Computed values

[transition-state theory on r²SCAN+rVV10] α-quartz SiO2(10-10) with 7.6 × 10¹⁴ vicinal silanols cm⁻², etch step (*O)2SiF2 + HF(g) → (*O)SiF3 + *OH (HF breaking the Si-O back bond, with a neighbouring group of the surface as the proton's relay; once the site has reacted with 1 HF), 1.31 nm² surface cell (remark: this method missed its lab check on barriers): log10 of the forward rate per vacant site (s⁻¹) from the gas at a reactant partial pressure of 1 Torr and 250 °C = -3.1, log10 of the forward rate per vacant site (s⁻¹) from the gas at a reactant partial pressure of 1 Torr and 600 °C = -1.1, log₁₀[k(25 °C)/s⁻¹] for reaction from the adsorbed complex = -8.5, log₁₀[k(250 °C)/s⁻¹] for reaction from the adsorbed complex = 0.2, log₁₀[k(600 °C)/s⁻¹] for reaction from the adsorbed complex = 4.8
[transition-state theory on HSE06-D3(BJ)//r²SCAN+rVV10] H-Si(110) surface with each top Si atom singly terminated, etch step (*Si)(*SiH)Si(OH)2 + HF(g) → (*Si)SiF(OH)2 + *SiH2 (HF breaking the Si-Si chain bond; once the site has reacted with 1 H2O), 1.25 nm² surface cell (remark: r2SCAN+rVV10 missed its lab check on barriers): log10 of the forward rate per vacant site (s⁻¹) from the gas at a reactant partial pressure of 1 Torr and 25 °C = -17.3, log10 of the forward rate per vacant site (s⁻¹) from the gas at a reactant partial pressure of 1 Torr and 250 °C = -8.7, log10 of the forward rate per vacant site (s⁻¹) from the gas at a reactant partial pressure of 1 Torr and 600 °C = -4.1, log₁₀[k(25 °C)/s⁻¹] for reaction from the adsorbed complex = -15.4, log₁₀[k(250 °C)/s⁻¹] for reaction from the adsorbed complex = -3.4, log₁₀[k(600 °C)/s⁻¹] for reaction from the adsorbed complex = 3.1